Computed values

Crystal; Space group; System; Functional; Remark; Result
GeSb2Te4; R3m; sheet, 1 layer; HSE06; -; calculated band gap 0.5 eV
L10 NiFe (110); -; 8.7 Å film; r2SCAN; doubtful: it includes the strain energy of another functional's geometry; specific surface energy 2.5 J m-2